Computed values

ωB97M-V/C-PCM//B3LYP-D4 predicts that aqueous-phase Ge–H scission of GeH3-H by the NH2O⁻ ion (3 further explicit waters, etchant at 1 mol/L, direct path with no adduct) (remark: this method missed its lab check; the change with temperature is unreliable; a lower path may exist; ωB97M-V's barriers for Ge and SiGe are far above those from measured etch rates) has a log10 of the Eyring rate constant per bond (s⁻¹) at 80 °C and 1 M etchant of -6.1.
PBE0-D3(BJ)/SMD//B3LYP-D4 gives the aqueous cleavage of the Si-O bond of Si(OH)3-OSO2OH (a cluster model of SiO2 in sulfuric acid) by HO2⁻ (keeping its O-O bond) (3 further explicit waters, etchant at 1 mol/L, associative path) (remark: this method missed its lab check; the change with temperature is unreliable) a log10 of the Eyring rate constant per bond (s⁻¹) at 80 °C and 1 M etchant of 5.2.
ωB97M-V/C-PCM//B3LYP-D4 gives the aqueous cleavage of the Si-Si bond of SiH3-SiH3 (a cluster model of silicon) by water (4 further explicit waters, in pure water, associative path) (remark: this method missed its lab check; the change with temperature is unreliable) a log10 of the Eyring rate constant per bond (s⁻¹) in pure water at 80 °C of -9.2 and a log10 of the Eyring rate constant per bond (s⁻¹) in pure water at 160 °C of -6.6.
r2SCAN-D4/SMD//B3LYP-D4 gives the aqueous cleavage of the Ge-Ge bond of GeH2(GeH3)-GeH3 (a cluster model of germanium) by HF (2 further explicit waters, etchant at 1 mol/L, direct path with no adduct) (remark: this method missed its lab check; the change with temperature is unreliable; ωB97M-V's barriers for Ge and SiGe are far above those from measured etch rates) a log10 of the Eyring rate constant per bond (s⁻¹) at 80 °C and 1 M etchant of -12.8.
LC-ωPBE-D3(BJ)/SMD//B3LYP-D4 gives B–O bond breaking by OH⁻(aq) in the B(OH)2-OSi(OH)3 cluster model of borosilicate glass (1 further explicit water, etchant at 1 mol/L, associative path) (remark: this method missed its lab check; the change with temperature is unreliable; with so few waters the barrier may be far off) a log10 of the Eyring rate constant per bond (s⁻¹) at 80 °C and 1 M etchant of 4.9.
ωB97M-V/C-PCM//B3LYP-D4 gives NH3-mediated In–P bond hydrolysis in In(OH)2(H2O)–PH2 (InP cluster model) in water (3 further explicit waters, etchant at 1 mol/L, hydrolysis) (remark: this method missed its lab check; the metal has fewer neighbors than in many solids, so may react far more easily than its film; the metal may hold too few waters; ωB97M-V's barriers on metals are below measured ones) a log10 of the Eyring rate constant per bond (s⁻¹) at 25 °C and 1 M etchant of -6.6.
LC-ωPBE-D3(BJ)/SMD//B3LYP-D4 gives the aqueous cleavage of the Si-H bond of SiH(OH)2-H by HF2⁻ (3 further explicit waters, etchant at 1 mol/L, associative path) (remark: this method missed its lab check; the change with temperature is unreliable) a log10 of the Eyring rate constant per bond (s⁻¹) at 80 °C and 1 M etchant of 2.4.
PBE0-D3(BJ)/SMD//B3LYP-D4 gives Si(OH)3–Ge(SiH3)3 + H2O (aqueous Si–Ge cleavage, SiGe cluster model) (3 further explicit waters, in pure water, associative path) (remark: this method missed its lab check; the change with temperature is unreliable; ωB97M-V's barriers for Ge and SiGe are far above those from measured etch rates) a log10 of the Eyring rate constant per bond (s⁻¹) in pure water at 80 °C of 2.6 and a log10 of the Eyring rate constant per bond (s⁻¹) in pure water at 160 °C of 2.9.
PBE0-D3(BJ)/SMD//B3LYP-D4 predicts that the aqueous cleavage of the Si-N bond of Si(CH3)2(NH2)-NHSiH3 (a cluster model of SiCN) by HF with HCl (3 further explicit waters, etchant at 1 mol/L, its parts already together, associative path) (remark: this method missed its lab check; the change with temperature is unreliable; ωB97M-V's Si-N barriers are far below those from measured etch rates) has a base-10 logarithm of the per-bond Eyring rate in s⁻¹ at 80 °C and a pre-associated etchant concentration of 1 mol L⁻¹ of 6.6.
r2SCAN-D4/SMD//B3LYP-D4 gives aqueous Si-O scission with H3PO4 as the etching species (Si(OSiH3)F2-OSiH3 cluster for SiO2) (no further explicit waters, etchant at 1 mol/L, associative path) (remark: this method missed its lab check; the change with temperature is unreliable) a log10 of the Eyring rate constant per bond (s⁻¹) at 80 °C and 1 M etchant of 3.1 and a log10 of the Eyring rate constant per bond (s⁻¹) at 160 °C and 1 M etchant of 3.1.
r2SCAN-D4/SMD//B3LYP-D4 predicts that the aqueous Ge(OH)3-OSiH3 + HF reaction (Ge–O cleavage, SiGe oxide cluster model) (2 further explicit waters, etchant at 1 mol/L, associative path) (remark: this method missed its lab check; the change with temperature is unreliable) has a log10 of the Eyring rate constant per bond (s⁻¹) at 80 °C and 1 M etchant of 7.6.
r2SCAN-D4/SMD//B3LYP-D4 predicts that the aqueous cleavage of the Si-N bond of Si(NHSiH3)2F-NHSiH3 (a cluster model of silicon nitride) by H3PO4 with H3O⁺ (3 further explicit waters, etchant at 1 mol/L, its parts already together, associative path) (remark: this method missed its lab check; the change with temperature is unreliable; ωB97M-V's Si-N barriers are far below those from measured etch rates) has a base-10 logarithm of the per-bond Eyring rate in s⁻¹ at 80 °C and a pre-associated etchant concentration of 1 mol L⁻¹ of 6.4 and a base-10 logarithm of the per-bond Eyring rate in s⁻¹ at 160 °C and a pre-associated etchant concentration of 1 mol L⁻¹ of 5.8.
ωB97M-V/SMD//B3LYP-D4 predicts that aqueous In-As scission with H3PO4 as the etching species (InCl2(H2O)-AsH2 cluster for InAs) (3 further explicit waters, etchant at 1 mol/L, a path on which the metal first binds the new group) (remark: this method missed its lab check; the change with temperature is unreliable; the metal has fewer neighbors than in many solids, so may react far more easily than its film; the metal may hold too few waters; ωB97M-V's barriers on metals are below measured ones) has a log10 of the Eyring rate constant per bond (s⁻¹) at 80 °C and 1 M etchant of 2.4 and a log10 of the Eyring rate constant per bond (s⁻¹) at 160 °C and 1 M etchant of 2.4.
r2SCAN-D4/SMD//B3LYP-D4 predicts that the aqueous Zr(OH)3-OZr(OH)3 + F⁻ reaction (Zr–O cleavage, ZrO2 cluster model) (1 further explicit water, etchant at 1 mol/L, a path on which the metal first binds the new group) (remark: this method missed its lab check; the change with temperature is unreliable; the metal has fewer neighbors than in many solids, so may react far more easily than its film; the metal may hold too few waters; with so few waters the barrier may be far off; ωB97M-V's barriers on metals are below measured ones; forms with a further bridge, which can be much lower, were left out) has a log10 of the Eyring rate constant per bond (s⁻¹) at 80 °C and 1 M etchant of 4.0.
PBE0-D3(BJ)/SMD//B3LYP-D4 predicts that the NH3-facilitated reaction of water with SiHF2-SiH3 (a silicon cluster model) that breaks the Si–Si bond in aqueous solution (3 further explicit waters, etchant at 1 mol/L, associative path) (remark: this method missed its lab check; the change with temperature is unreliable) has a log10 of the Eyring rate constant per bond (s⁻¹) at 80 °C and 1 M etchant of 5.0.
r2SCAN-D4/SMD//B3LYP-D4 gives NH3-mediated Si–Ge bond hydrolysis in SiH(GeH3)2–GeH3 (SiGe cluster model) in water (3 further explicit waters, etchant at 1 mol/L, direct path with no adduct) (remark: this method missed its lab check; the change with temperature is unreliable; ωB97M-V's barriers for Ge and SiGe are far above those from measured etch rates) a log10 of the Eyring rate constant per bond (s⁻¹) at 80 °C and 1 M etchant of 0.4.
PBE0-D3(BJ)/SMD//B3LYP-D4 gives the aqueous cleavage of the Hf-N bond of Hf(NH2)3-NHHf(NH2)3 (a cluster model of a nitrogen-rich nitride of Hf) by OH⁻ (3 further explicit waters, etchant at 1 mol/L, hydrolysis) (remark: this method missed its lab check; the change with temperature is unreliable; the metal has fewer neighbors than in many solids, so may react far more easily than its film; the metal may hold too few waters; ωB97M-V's barriers on metals are below measured ones; forms with a further bridge, which can be much lower, were left out) a log10 of the Eyring rate constant per bond (s⁻¹) at 80 °C and 1 M etchant of 5.6.
r2SCAN-D4/SMD//B3LYP-D4 predicts that the aqueous cleavage of the B-O bond of [BF3-OH]⁻ by HF with H3O⁺ (3 further explicit waters, etchant at 1 mol/L, its parts already together, direct path with no adduct) (remark: this method missed its lab check) has a base-10 logarithm of the per-bond Eyring rate in s⁻¹ at 25 °C and a pre-associated etchant concentration of 1 mol L⁻¹ of -2.2.
r2SCAN-D4/SMD//B3LYP-D4 predicts that In(OH)2(H2O)–AsH2 + H2O (aqueous In–As cleavage, InAs cluster model) (1 further explicit water, in pure water, hydrolysis) (remark: this method missed its lab check; the change with temperature is unreliable; the metal has fewer neighbors than in many solids, so may react far more easily than its film; the metal may hold too few waters; ωB97M-V's barriers on metals are below measured ones) has a log10 of the Eyring rate constant per bond (s⁻¹) in pure water at 80 °C of -1.0 and a log10 of the Eyring rate constant per bond (s⁻¹) in pure water at 160 °C of 0.4.
LC-ωPBE-D3(BJ)/SMD//B3LYP-D4 gives the Si(OSiH3)3-H + H2SO5 reaction in water oxidizing the Si-H bond (cluster model of silicon's native oxide) (3 further explicit waters, etchant at 1 mol/L, its parts already together, multistep oxidation) (remark: this method missed its lab check; the change with temperature is unreliable) a base-10 logarithm of the per-bond Eyring rate in s⁻¹ at 80 °C and a pre-associated etchant concentration of 1 mol L⁻¹ of -8.9 and a base-10 logarithm of the per-bond Eyring rate in s⁻¹ at 130 °C and a pre-associated etchant concentration of 1 mol L⁻¹ of -7.5.
ωB97M-V/C-PCM//B3LYP-D4 predicts that the aqueous cleavage of the Zn-O bond of Zn(OH)(H2O)2-OZn(OH)(H2O)2 (a cluster model of an oxide of In, Ga, Zn or Sn, such as IGZO or ITO) by HF with H3O⁺ (3 further explicit waters, etchant at 1 mol/L, its parts already together, a path on which the metal first binds the new group) (remark: this method missed its lab check; the change with temperature is unreliable; the metal has fewer neighbors than in many solids, so may react far more easily than its film; the metal may hold too few waters; ωB97M-V's barriers on metals are below measured ones; forms with a further bridge, which can be much lower, were left out) has a base-10 logarithm of the per-bond Eyring rate in s⁻¹ at 80 °C and a pre-associated etchant concentration of 1 mol L⁻¹ of 7.7.
ωB97M-V/C-PCM//B3LYP-D4 predicts that the cleavage by aqueous HF of the Sn–N bond in a SnF3-NHSn(OH)3 cluster modeling the oxidized surface of tin nitride (3 further explicit waters, etchant at 1 mol/L, a path on which the metal first binds the new group) (remark: this method missed its lab check; the change with temperature is unreliable; rough, as its top isn't a saddle; the metal has fewer neighbors than in many solids, so may react far more easily than its film; the metal may hold too few waters; ωB97M-V's barriers on metals are below measured ones; forms with a further bridge, which can be much lower, were left out) has a log10 of the Eyring rate constant per bond (s⁻¹) at 80 °C and 1 M etchant of -0.1.
PBE0-D3(BJ)/SMD//B3LYP-D4 predicts that the aqueous cleavage of the Si-H bond of Si(SiH3)3-H (a cluster model of silicon) by F⁻ (no further explicit waters, etchant at 1 mol/L, associative path) (remark: this method missed its lab check; the change with temperature is unreliable; rough, as its top isn't a saddle; with so few waters the barrier may be far off) has a log10 of the Eyring rate constant per bond (s⁻¹) at 80 °C and 1 M etchant of -2.3.
PBE0-D3(BJ)/SMD//B3LYP-D4 predicts that the GeH3-SiH3 + HF2⁻ + NH4⁺ reaction (aqueous, Ge-Si cleavage, SiGe cluster model) (3 further explicit waters, etchant at 1 mol/L, its parts already together, direct path with no adduct) (remark: this method missed its lab check; the change with temperature is unreliable; ωB97M-V's barriers for Ge and SiGe are far above those from measured etch rates) has a base-10 logarithm of the per-bond Eyring rate in s⁻¹ at 80 °C and a pre-associated etchant concentration of 1 mol L⁻¹ of -12.4.